Calculations on the aqueous etching reaction in which HF acts with H3PO4 to split the Si–N bond of Si(NH2)2(OH)-NHSiH3 (a model cluster for Si3N4) (with 3 extra water molecules treated explicitly, 1 mol L⁻¹ preassembled etchant, via an associative pathway) with ωB97M-V/C-PCM//B3LYP-D4 (remark: this method missed its lab check; the change with temperature is unreliable; the vibrations don't confirm a saddle; probably overstates the barrier, as another protonated group would leave first; ωB97M-V's Si-N barriers are far below those from measured etch rates) yield a log₁₀(k_TST/s⁻¹) per bond (80 °C, [preassociated etchant] = 1 M) of 0.8 and a log₁₀(k_TST/s⁻¹) per bond (160 °C, [preassociated etchant] = 1 M) of 3.0.